When a neutral Cs-on-Rb antisite (site 2 of 2) in CsRb2YI6 [R3] (30-atom cell) is calculated with DFT (r2SCAN), the average nearest-neighbor outward relaxation at the defect site is 0.064 angstrom and the maximum host-atom displacement Δr_max is 0.330 angstrom.
When hexagonal Y3PtIn3Sn2 (10-10) [P-62m, hexagonal] (13.0 Å slab) is calculated with r2SCAN+D3(BJ)-ATM, the density of states N(E) averaged over approximately E_F ± 0.2 eV is 0.323 states/eV per atom.
We ran hybrid DFT (HSE06) on MgGeAs2 [I-42d] and found that its calculated widest band gap in the vicinity of the Fermi level is 1.515 eV and its calculated energy gap between occupied and unoccupied states is 1.515 eV.
When Cl on the S site (Cl_S) (next to 2 Ba, 3 K and 1 Th) in monoclinic K2BaThS4 [P2/m, monoclinic] (on 1 of 16 sublattice sites) is calculated with r2SCAN+D4 (remark: doubtful: the moment doesn't fit the electron count, so bands are partly filled on this k-mesh), the calculated widest band gap in the vicinity of the Fermi level is 2.722 eV and the calculated energy gap between occupied and unoccupied states is 0.000 eV.